DFT results

compound & space group & functional & result \\
\hline
Bi24V2O41 & P222 & HSE06 hybrid DFT & calculated electronic band gap E$_g$ with SOC included 2.48 eV \\
Rb$_2$WSb$_6$O$_{18}$(IO$_3$)$_2$ & P-3m1 & HSE06+D3 & calculated electronic band gap E$_g$ with SOC included 4.01 eV; formation energy with respect to competing phases 44 meV per atom \\
Ag$_8$Cu$_7$InAl$_{16}$S$_{32}$ & Cm & r2SCANh & calculated electronic band gap E$_g$ with SOC included 1.80 eV; density ρ 3.73 g/cm3; formation energy with respect to competing phases 71 meV per atom \\
Cu$_5$InSi$_2$Se$_8$ & C2 & r2SCANh & calculated electronic band gap E$_g$ with SOC included 1.08 eV; density ρ 5.39 g/cm3; formation energy with respect to competing phases -1 meV per atom \\
Te$_{16}$SeO$_{47}$ & C2 & r2SCANh & calculated electronic band gap E$_g$ with SOC included 0.77 eV; density ρ 6.37 g/cm3; formation energy with respect to competing phases 86 meV per atom \\
Tl$_{23}$Hg(P$_2$O$_7$)$_6$ & P3 & HSE06 hybrid DFT & calculated electronic band gap E$_g$ with SOC included 1.42 eV \\
Mg$_3$Zn$_5$Mo$_8$O$_{31}$(O$_2$) & Pm & HSE06 hybrid DFT & calculated electronic band gap E$_g$ with SOC included 4.58 eV \\
NaTl$_4$In$_5$Se$_{10}$ & I4/mcm & HSE06 hybrid DFT & calculated electronic band gap E$_g$ with SOC included 1.11 eV \\